First-principles data

In₂GaAlO₆ in #187, neutral oxygen vacancy (V_O) (next to 3 Al), 30-atom cell
functional: HSE06@PBE
theoretical width of the largest electronic gap close to EF: 1.878 eV
theoretical highest occupied to lowest unoccupied eigenvalue gap: 0.645 eV

AlBP2 in R3m
functional: rSCAN
remark: doubtful: the k-points may have missed a band edge, or a crossing of bands
theoretical width of the largest electronic gap close to EF: 0.828 eV
theoretical highest occupied to lowest unoccupied eigenvalue gap: 0.828 eV